monoclinic ZrO₂ in P2₁/c, osmium substituting for zirconium, charge -3, spin 1/2, about C1 symmetry, nucleus: Zr with 7 O at 2.10 to 2.25 Å, 2.9 Å from the atom with the most spin by PBEsol on HSE06 geometries (remark: hardly checked against measurements for such a metal; this charge is never the stable one; the isotropic part is numerically unsure by about 3 MHz; the isotropic part lacks core polarization) => a_iso(⁹¹Zr) -1.88 MHz